Simulation summary

amorphous SiO2 with 4.1 OH per nm², reaction O-H* + Mn(iPr-amd)2 → O-Mn(iPr-amd)* + HiPr-amd (Mn(iPr-amd)2 = bis(N,N'-diisopropylacetamidinato)manganese), 1.45 nm² cell by optB88-vdW//r2SCAN+rVV10 (remark: not checked against measurements; one patch of a glass that a learned potential made; the slab has a lower form) -> ΔE_rxn (separated reactants → adsorbed products) -2.60 eV, reaction energy from the separated reactants to the separated products -0.60 eV, ΔE_rxn (separated reactants → separated products, surface annealed) -0.88 eV, ΔE_des (gaseous product) 1.99 eV
amorphous TiO2 with 4.1 OH per nm² after the reaction O-H* + Ru(C6H6)(chd) → O-Ru(C6H6)(chd·H)*, H2 adsorbed, 1.46 nm² cell by r2SCAN+rVV10 (remark: one patch of a glass that a learned potential made) -> shift in the slab cell's dipole moment caused by adsorption (positive end towards vacuum counted as positive) -0.01 e Å, ΔZPE for adsorption 0.06 eV, ΔS_ads^harm at 250 °C, 1 bar -75 J/(mol K)